| formula | space group | case | method | remark | result |
|---|---|---|---|---|---|
| Mg5P4Sr | P-3m1 | H interstitial defect (H_i) | r²SCAN, against HSE06's band edges | - | EC − ED 0.87 eV; depth of the deepest CTL from the closest band edge 0.87 eV; acceptor level position above Ev 1.04 eV; formation energy of interstitial H⁺ with the Fermi level at the valence band maximum 0.52 eV |
| HfN2Zn | P3m1 | - | HSE06 | - | computed Eg^dir 3.73 eV |
| Nb5Ta4Ti2 (102) surface | P-1 | - | r2SCAN | - | electron work function 4.64 eV |
| aluminum nitride | F-43m | carriers: electrons | HSE06 with spin-orbit coupling where it matters, over all directions | - | average electron effective mass 0.37 m_e |
| LiSrYS3 | C2/m | (100) surface | r2SCAN | - | ionization potential 5.39 eV |
| Cu3ZnN | Pm-3m | (211) surface | r2SCAN | on (211), next to Cu | Ea(H2(g) dissociative adsorption, r2SCAN) 0.67 eV; r2SCAN energy of H2 fragments coadsorbed on neighboring sites 0.12 eV; DFT-r2SCAN transition-state energy for bond cleavage in H2 0.67 eV |
| S3Sb16Se21 | P-1 | Li substituting for Sb (Li_Sb) | r²SCAN+rVV10, against HSE06's band edges | - | acceptor level position above Ev 0.37 eV; depth of the deepest CTL from the closest band edge 0.37 eV |
| BaGaHSi (11-20) surface | P3m1 | - | r2SCAN | - | ionization potential 3.59 eV |
| C2MoZr | P63/mmc | - | r2SCAN | - | density 7.67 g/cm3; cohesive energy 7.22 eV/atom; electronic DOS g(EF) 0.03 per eV per atom |
| B3FeMn (131) surface | Cmcm | - | RPBE | - | RPBE E_ads(N2, molecular) -0.28 eV |
| AlCu2Ho6 | Immm | - | r2SCAN | - | bulk modulus B 59 GPa |
| CuSbTe | Pnma | - | r2SCAN | - | density 6.09 g/cm3; energy relative to competing phases -8 meV atom⁻¹; cohesive energy 2.98 eV/atom |
| TcTlZr2 | P4/mmm | - | r2SCAN | - | bulk modulus B 124 GPa |
| MgSe2Zn (11-20) surface | R3m | - | r2SCAN | - | H2 adsorption energy ΔE_ads in the molecular state from r2SCAN -0.14 eV |
| LaLuSe3 (001) surface | Cmcm | - | r²SCAN+rVV10 | - | γ_surf 0.87 J m⁻² |
| Ca2CdTe3 | Cc | - | r²SCAN+rVV10 | - | rigidity modulus 5 GPa; Young's modulus 14 GPa |
| Ag2CuSbTe4 | I-42m | Cl interstitial defect (Cl_i) | r²SCAN+rVV10 | with the framework broken | binding energy of an extra chlorine atom to the host lattice 0.50 eV |
| Co2Ga5La (103) surface | Immm | - | r2SCAN | - | electron work function 4.17 eV |
| AgAlHg2Te4 | I-42m | - | the study of doping limits (r²SCAN, against HSE06's band edges) | - | n-type pinning energy below the CBM -0.029 eV; p-type doping limit relative to the valence band maximum 0.27 eV |
| Ag15CuCd8Si8S32 | P1 | - | r²SCANh | - | E_form -0.61 eV/atom |
| MgPd14Pt | P4/mmm | - | r2SCAN | - | mean atomic volume 15.0 Å3/atom |
| AlHSnSr | P3m1 | - | r²SCAN+rVV10 | - | total magnetic moment per atom 0.00 μ_B/atom |
| Zr2Zn3Al | R-3m | - | PBEsol | - | mean atomic volume 16.4 Å3/atom |
| Ge2LiP3 | Cmc21 | - | r2SCAN | - | E_form -0.22 eV/atom |
| AgAlSe4Zn2 (110) surface | I-42m | - | r2SCAN | - | γ_surf 0.42 J m⁻² |
| GaNi3 | Pm-3m | - | r2SCAN | - | transport spin polarisation Pt (negative for minority spin) 5 %; ħω_p (minimum over directions) 4.35 eV; max. eigenvalue of the ωp tensor 4.35 eV; ρλ 11.7 10⁻¹⁶ Ω m²; (ρλ)_min (best transport axis) 11.7 10⁻¹⁶ Ω m²; ρ0λ along the worst transport axis 11.7 10⁻¹⁶ Ω m² |
| BaOSeZn (010) surface | Cmcm | - | r2SCAN | - | γ_surf 0.40 J m⁻² |
| ZrTiS6 | Pm | - | HSE06+D3 | - | total magnetic moment per atom 0.00 μ_B/atom |
| GaNiZn | P42/mmc | - | r2SCAN | - | E_form -0.29 eV/atom |
| HfO4Zn2 | P4122 | - | HSE06 | - | computed Eg^dir 4.64 eV |
| C5Nb4Ta | Immm | - | r2SCAN | - | H adsorption energy (r2SCAN) 0.01 eV |
| LiNiSnO4 | Imma | (110) surface | r2SCAN | - | γ_surf 0.99 J m⁻² |